Computed values

Ba2WO5 (space group No. 62) was studied in hybrid DFT (HSE06), where its energy of formation equals -2.7 eV per atom.

NaCo2Si3 (space group No. 63) was studied in r2SCAN+rVV10, where its energy of formation equals -0.3 eV per atom.

Ba7Cu24ZrO32 (space group No. 1) was studied in DFT (PBEsol), where its energy of formation equals -1.1 eV per atom.

Within hybrid DFT (HSE06), MgZn2S3 (space group Cmc21) is found to have an energy of formation of -1.2 eV per atom.

Mo16Ni31Ir (space group No. 42) was studied in DFT (PBEsol), where its energy of formation equals -0.1 eV per atom.

Ba8FeNb7O28 (space group Cm) was studied in DFT (r2SCAN), where its energy of formation equals -2.9 eV per atom.

Nb2SnB (space group No. 194) was studied in DFT (r2SCAN), where its energy of formation equals -0.5 eV per atom.

MgPd3O4 (space group No. 223) was studied in DFT (r2SCAN), where its energy of formation equals -1.1 eV per atom.

Ba4Y2Cu7O15 (space group Cmmm) was studied in DFT (r2SCAN), where its energy of formation equals -2.0 eV per atom.

ordered Mg0.25Cd0.25Zn0.5Te (space group No. 121) was studied in r2SCAN+rVV10, where its energy of formation equals -0.6 eV per atom.

Within r2SCAN+rVV10, Hg7Tl2 (space group P-31m) is found to have an energy of formation of 0.0 eV per atom.

Within DFT (r2SCAN), Ba2HfTiO6 (space group P4mm) is found to have an energy of formation of -3.5 eV per atom.

AuSi31 (space group No. 8) was studied in r2SCANh, where its energy of formation equals 0.1 eV per atom.

Within DFT (r2SCAN), Hf4NiGe4 (space group C2/m) is found to have an energy of formation of -0.7 eV per atom.

Y16Mo15SbO48 (space group No. 2) was studied in r2SCAN+U, where its energy of formation equals -2.9 eV per atom.

Within DFT (r2SCAN), SrBrCl (space group No. 216) is found to have an energy of formation of -2.6 eV per atom.

Within DFT (r2SCAN), SrGaAlS4 (space group No. 70) is found to have an energy of formation of -1.5 eV per atom.

niobium indium carbide MAX phase (space group No. 194) was studied in DFT (r2SCAN), where its energy of formation equals -0.5 eV per atom.

Within DFT (r2SCAN), Gd3ScO (space group No. 221) is found to have an energy of formation of -1.2 eV per atom.

NaAg3O2 (space group No. 72) was studied in DFT (r2SCAN), where its energy of formation equals -0.6 eV per atom.

ScAlB3 (space group No. 63) was studied in DFT (r2SCAN), where its energy of formation equals -0.6 eV per atom.

Within DFT (r2SCAN), MgPt2Al (space group No. 123) is found to have an energy of formation of -1.0 eV per atom.

YAsS (space group No. 62) was studied in r2SCANh, where its energy of formation equals -1.8 eV per atom.

Within DFT (r2SCAN), Mn6FeSnN2 (space group P4/mmm) is found to have an energy of formation of -0.3 eV per atom.